When Mn2CuCoGe2 (P-6m2, #187) is calculated with GGA-PBE, the unit-cell parameter a is 4.111 angstrom, the unit-cell edge length c is 5.272 angstrom, the calculated density is 8.128 g/cc, the average nearest-neighbor distance is 2.448 angstrom and the average nearest-neighbor distance around Ge (CN = 11) is 2.607 angstrom.